Calculated properties

DFT (PBE) gives 4H-germanium (P6_3/mmc) ((0001)-plane biaxial strain: +2%) a mean in-plane stress, positive in tension of 2.545 GPa. DFT (PBE) gives GeSi2 (C2/c) (under biaxial strain of -3.6% in the (001) plane, other dimensions fixed) a mean in-plane stress, positive in tension of -8.775 GPa. r2SCAN meta-GGA predicts that SnWO5 (Pmn2_1) (under biaxial strain of -4.5% in the (010) plane, other dimensions fixed) has a mean in-plane stress, positive in tension of -25.05 GPa. DFT (PBE) predicts that CaMnSe3 (I4/m) ((110)-plane biaxial strain: +0.75%) (remark: not the ground state) has a mean in-plane stress, positive in tension of 0.850 GPa. AM05 predicts that TaSbO5 (P2/m) (under biaxial strain of +2.4% in the (001) plane, other dimensions fixed) has a mean in-plane stress, positive in tension of 9.519 GPa. r2SCAN meta-GGA predicts that ordered Cd0.5Zn0.5O (Cm) ((001)-plane biaxial strain: -4.5%) has a mean in-plane stress, positive in tension of -5.969 GPa. DFT-LDA predicts that ordered Sc0.8Al0.1In0.1N (P2/m) ((001)-plane biaxial strain: +1.5%) has a mean in-plane stress, positive in tension of 7.354 GPa. DFT (PBEsol) gives Ba2LaCu3O7 (LaBCO) (Pmmm) ((001)-plane biaxial strain: +3%) a mean in-plane stress, positive in tension of 7.285 GPa. DFT (PBEsol) gives ordered Ge0.75Si0.25 (Cm) ((001)-plane biaxial strain: +3%) a mean in-plane stress, positive in tension of 4.119 GPa. DFT (PBEsol) gives NiCuAl (I4mm) (-1% biaxial strain in the (100) plane) (remark: doubtful) a mean in-plane stress, positive in tension of 0.050 GPa. DFT (PBEsol) predicts that phenacite-type trigermanium tetranitride ((0001)-plane biaxial strain: +2.4%) has a mean in-plane stress, positive in tension of 9.343 GPa. PW91 gives In2NAs (Pmn21) (+3.6% biaxial strain in the (001) plane) a mean in-plane stress, positive in tension of 4.341 GPa.